Formula & Method & Stable charge state at midgap Fermi level [e] \\
\hline
Ga adatom on free-standing monolayer 2H-WSe$_2$ & r2SCAN+rVV10 & 1 \\
Te at the S position paired with a vacancy of S across the layer in a free-standing 2H-MoS$_2$ monolayer & r2SCAN+rVV10 & 0.00 \\
interstitial molybdenum within the layer of free-standing single-layer 2H-WS$_2$ & rev-vdW-DF2 & 0.00 \\